Simulation summary

Within r²SCAN ΔSCF on r²SCAN+rVV10 geometries, a C atom (bonded to H, 2 C and Ru; one of 5 alike) of intact adsorbed RuCpEt(CO)2 on Mo(110) slab with a p(2×1) array of O adatoms in threefold-coordinated hollows (½ monolayer) (adsorbed at a surface density of 0.89 × 10¹⁴ per cm²) (remark: its lab check passed, but had no case like this) is found to have a core-level C 1s binding energy (from the Fermi level, calibrated to one measured line) of 284.53 eV.